Computed values

With B3LYP-D4/C-PCM, we obtain for the first intermediate in the aqueous cleavage of the Zr-O bond of Zr(OH)2F-OZr(OH)3 (a cluster model of ZrO2) by HF with H3O⁺ (3 further explicit waters, etchant at 1 mol/L, its parts already together, a path on which the metal first binds the new group; at this point: with the bond whole and a new group other than water on the metal) a Zr(central)–O(leaving) bond length of 2.030 angstrom. With r²SCAN+rVV10, we obtain for SiH2I2 adsorbed on a full inhibitor layer of butanethiol (bound by BuSH → C4H9* + S* + ½ H2; 2.7 per nm²), less one molecule per cell, on bare W(110) (1.48 nm² cell) (remark: not checked against measurements) a molecular E_ads, negative for exothermic adsorption of -3.19 eV. Calculations on Mo(CO)2 on Mo(110) with rev-vdW-DF2 (remark: this method missed its lab check) yield an E_f (vs. Mo(s), CH4(g), H2O(g), H2(g)) of 1.98 eV. With transition-state theory on r²SCAN+rVV10, we obtain for the reaction C4H9S* + H2 → BuSH + H* at a full inhibitor layer of butanethiol (bound by BuSH + OH* → C4H9S* + H2O; 3.1 per nm²) on a-Ta2O5 (4.7 OH/nm²) (1.27 nm² periodic slab, gas held at 10 Pa) (remark: this method missed its lab check on layers' densities and losses; one patch of a glass that a learned potential made; the slab has a lower form) a log10 of the desorption rate constant of the gaseous product in s⁻¹ at 250 °C of 11.0 and a lg of the reactive collision probability at the surface at 250 °C of -13.8. With LAK on r²SCAN geometries, we obtain for an O atom (neighbours Ga at 1.99 Å (which has 4 O), In at 2.10 Å (5 O), In at 2.19 Å (6 O), In at 2.23 Å (6 O); 2.78 Å from the defect) at an O vacancy (charge +1; the missing O was bonded to 2 Ga; nearest metals Ga at 1.9 Å, Ga at 2.4 Å, Zn at 2.7 Å, Ga at 2.9 Å and Zn at 3.0 Å) in a-In–Ga–Zn–O with cation ratio In:Ga:Zn = 1:4:1 (remark: not checked against measurements; a learned potential made the glass; this form is never the stable one in HSE06) an oxygen-17 isotropic hyperfine coupling (HFC) of -89.0 MHz, a principal value of A(¹⁷O) with the smallest magnitude of -78.0 MHz, a principal ¹⁷O hyperfine coupling constant of intermediate magnitude of -78.0 MHz and a largest-magnitude principal value of the ¹⁷O hyperfine tensor of -110 MHz. Calculations on the gas-phase dissociative ionization e⁻ + SiMe2I → SiMeI + CH3⁺ + 2 e⁻ with r²SCAN-D4//ωB97X-D3(BJ) (remark: not checked against measurements) yield a thermodynamic threshold energy at 0 K of 12.65 eV. With ωB97M-V/SMD//B3LYP-D4, we obtain for the first intermediate in the aqueous cleavage of the Si-Si bond of SiH2(OH)-Si(OH)3 (a cluster model of silicon) by HF (3 further explicit waters, etchant at 1 mol/L, associative path; at this point: adduct) a Wiberg bond order between the central Si and the leaving Si of 0.87, a q_IAO(central Si) of 0.83 e, a leaving Si atom charge (IAO) of 1.46 e and a WBI of the newly formed Si–F bond of 0.26. With a collision-limit estimate on CCSD(T)//PBE0-D3(BJ), we obtain for the gas-phase reaction GeCl2(NH2Me) → GeCl2 + MeNH2 (remark: not checked against measurements) a log10 of the upper limit to the high-pressure-limit rate constant (s⁻¹) at 200 °C of 6.7, a log10 of the upper limit to the high-pressure-limit rate constant (s⁻¹) at 300 °C of 8.6 and a log10 of the upper limit to the high-pressure-limit rate constant (s⁻¹) at 400 °C of 10.0. Calculations on an O atom (bonded to 2 Si at 1.62 Å with an angle of 166°; 2.3 Å from the defect's centre; 1.8 Å into the amorphous SiO2 from the interface at the C face (000-1) of 4H-SiC) at interstitial H (charge 0; spin moment 1 μB; 0.3 Å into the amorphous SiO2 from the interface at the C face (000-1) of 4H-SiC) in a stack of 4H-SiC with SiO2 films on its polar faces with r²SCAN ΔSCF on HSE06 geometries (remark: atoms' shifts narrowly missed their lab check; one small model of the interface; the mean of any spin-split line) yield a ΔBE (O 1s, same atom, with defect minus without) of 0.02 eV. With ωB97X-D3(BJ), we obtain for the saddle point for the gas-phase IrF6 + HCl → IrClF5 + HF protonolysis reaction (quartet path, step 2 of 2) an Ir–F separation for the bond that undergoes scission in the reaction of 2.57 angstrom, a Mayer bond order of the reaction's scissile Ir–F bond of 0.17, a H–Cl separation for the bond that undergoes scission in the reaction of 3.72 angstrom, a Mayer bond order of the reaction's scissile H–Cl bond of 0.00, a d(Ir–Cl) for the bond formed by the reaction of 2.96 angstrom and a Mayer bond order of the new Ir–Cl bond made by the reaction of 0.21. Calculations on an isolated system of one neutral hydrogen atom and one neutral gold atom (spin-polarized (unrestricted), lowest state found) with scalar-relativistic r²SCAN yield a number of unpaired electrons (nα − nβ) at r = 0.07 Å of 0.00, a number of unpaired electrons (nα − nβ) at r = 0.1 Å of 0.00, a number of unpaired electrons (nα − nβ) at r = 0.125 Å of 0.00, a number of unpaired electrons (nα − nβ) at r = 0.15 Å of 0.00, a number of unpaired electrons (nα − nβ) at r = 0.2 Å of 0.00 and a number of unpaired electrons (nα − nβ) at r = 0.25 Å of 0.00. With r²SCAN+rVV10, we obtain for wurtzite-type GaN with yttrium substituted on 41.7% of the cation sites (zero external stress, random alloy modelled by one Ga28Y20N48 SQS) (remark: not checked against measurements) a stiffened longitudinal acoustic velocity along c of 6.26 km s⁻¹. Calculations on the mean line of the regular O atoms inside the amorphous HfO2 in a stack of a-HfO2/1L-MoS2 heterostructure with r²SCAN ΔSCF on HSE06+D3(BJ) geometries (remark: one small model of the interface) yield a core-level O 1s binding energy (from the valence band maximum of monolayer MoS2, calibrated to one measured line) of 528.68 eV. Calculations on an adlayer of atomic H on Al-terminated Al3Ta(110) (1.4 nm² cell) with optB88-vdW//rev-vdW-DF2 (remark: not checked against measurements; lies above a mixture of thinner and denser layers in rev-vdW-DF2) yield a mean formation energy per adsorbate at 4.3 per nm², against H2(g) of -0.11 eV. With r²SCAN+rVV10//rev-vdW-DF2, we obtain for the ligand-loss step Al(CH3CH(CH2)CH3)Cl_ads → AlCl_ads + CH3CH(CH2)CH3_ads on the Al/Ni-terminated NiAl(110) slab (remark: this method puts whole depositions too far uphill) a ΔEr (each adsorbed species calculated separately) of 0.51 eV. Calculations on the reaction Ni(PF3)4* → Ni(PF3)3* + PF3* on Ni-terminated δ-Ni2Si(100) (axes b < a < c) with RPBE//rev-vdW-DF2 (remark: the barrier may be too low, as DFT didn't follow the whole path; no saddle, as the path falls straight to the products; a reactant or product has no intact minimum; the reactant is unbound in this method, so this means little) yield a proposed-path barrier height above the adsorbed initial state of 0.58 eV. Calculations on acetylacetone (enol) adsorbed on amorphous Al2O3 with 7.2 F per nm² (adsorbed without dissociation, 0.90/nm²) with HSE06-D3//r²SCAN+rVV10 (remark: not checked against measurements; one small patch, and a learned potential made the glass; the surface is metastable, as it has a lower form) yield an adsorption energy, defined as E(adsorbate/surface) − E(surface) − E(free adsorbate) of -1.94 eV. With optB88-vdW//rev-vdW-DF2, we obtain for AlCl adsorbate on RuAl(100), Al-terminated (remark: the same calculation in rev-vdW-DF2 missed its lab check) an energy of adsorption (negative = exothermic) of -1.44 eV and a formation energy referenced to solid Al and gas-phase HCl and H2 of -1.24 eV. Calculations on N on O's site in InGaZnO4 (space group P2/m) (with its cations ordered, on the O site with 2 Ga + 2 Zn neighbours at a mean 1.99 Å, net spin 1 μB at charge +2 and 2 μB at charge +1, in a metastable form at charge +1) with HSE06 (remark: one charge is never the lowest (negative U); one charge would lose its carrier to a band; such values missed their lab check) yield a reorganization energy in charge state +2, from the optimized geometry of charge state +1 of 0.99 eV, a Huang–Rhys factor S for relaxation in charge state +2 from the geometry of charge state +1 of 38, an effective vibrational quantum ħΩ at charge +2 along the generalized coordinate Q between charge states +2 and +1 of 21 meV, an effective vibrational quantum ħΩ at charge +1 along the generalized coordinate Q between charge states +2 and +1 of 17 meV and an emission linewidth at 0 K for hole capture by the +1 charge state of 0.46 eV. With PBEsol, we obtain for zinc blende GaN co-doped with 8.33% Sr and 8.33% Zr on the cation sites (zero external stress, random alloy modelled by one Ga40Sr4Zr4N48 SQS) (remark: not checked against measurements) a lattice constant a of 4.614 angstrom. With r²SCAN+rVV10, we obtain for TiCl4 adsorbed on bare α-MoO3(010) (coverage 0.77 per nm², intact) a Q_Bader(adsorbate), net of 0.04 e and an adsorbate-induced shift of the vacuum level of -0.02 eV. With LAK on r²SCAN geometries, we obtain for an O atom (bonded to 1 In and 3 Zn; 3.37 Å from the defect) at interstitial H (charge -1; as a hydroxyl; nearest metals In at 2.6 Å, In at 2.7 Å, In at 2.7 Å, Zn at 2.8 Å and Ga at 2.9 Å) in a-In–Ga–Zn–O with cation ratio In:Ga:Zn = 5:1:6 (remark: such values missed their lab check; a learned potential made the glass; metals trap two of the electrons, and in HSE06 such forms are almost never as stable as charge +1; includes a lasting rearrangement of the glass) a C_Q(¹⁷O) of -1.48 MHz. Calculations on the gas-phase dissociative ionization e⁻ + Al(vinyl)2 → Al(vinyl)⁺ + C2H3 + 2 e⁻ with CCSD(T)//ωB97X-D3(BJ) (remark: not checked against measurements) yield a thermodynamic threshold energy at 0 K of 10.12 eV. Calculations on an isolated system of one neutral potassium atom and one neutral technetium atom (lowest electronic state found, head-on collision, vs. center-of-mass energy) with scalar-relativistic Hartree-Fock (remark: not checked against measurements) yield an apsis of the collision at 3000 eV of 0.3887 angstrom.